Calculated properties

Within OFR2, Sr$_4$Pd$_5$Zn$_3$ in P-6m2 is found to have a density of states within about 0.4 eV of the Fermi level of 0.385 states/eV per atom.